Compound	Space group	System	Method	Remark	Result
alpha-aluminum oxide	R-3c, no. 167	magnesium–lanthanum complex (MgAl–LaAl), charge 0, spin 1/2, about C1 symmetry, nucleus: O with 4 Al at 1.85 to 1.98 Å, 2.58 Å from the atom with the most spin	PBEsol on HSE06 geometries	-	isotropic ¹⁷O HFCC -1.97 MHz; ¹⁷O anisotropic hfi parameter (A∥ − a)/2 -5.28 MHz; ¹⁷O NQCC 2.07 MHz; local spin population from Voronoi analysis 0.031 electrons
gas-phase reaction Ta(CH3O)5 + HCOOH → Ta(CH3O)4(HCOO) + CH3OH	-	-	r2SCAN-D4//ωB97X-D3(BJ)	the same calculation in ωB97M-V missed its lab check on transition metals' reaction enthalpies	H(products) − H(reactants) at 298 K -49.2 kJ mol⁻¹
N dangling bond (two Si back-bonds) carrying added F in the interface region of Si3N4 on polar GaN	-	GaN(0001)/a-Si3N4, Ga face, interface 1, distance 2.7 Å into a-Si3N4	TASK	one site in one model; one charge is only metastable; the glass itself may hold the carrier; a lower structure may be missing; the passivant doesn't stay bonded at the defect; the defect moves or rebonds away from this site; the same calculation in HSE06 missed its lab check	(0/-1) charge transition level above the VBM of GaN 0.08 eV
clean Mo(110)	-	C atom (bonded to 3 H and C) of intact adsorbed Si(nPr)(OMe)3, areal coverage of 0.65 per square nanometer	r2SCAN on r2SCAN+rVV10 geometries	at best metastable, as a reacted form is lower; a charge-transfer final state, so the main line may lie higher	Q_Bader of C (final state, incl. core-hole charge) -1.17 e; Bader electrons gained by the adsorbate upon core-hole creation (overestimates the charge transfer) 0.72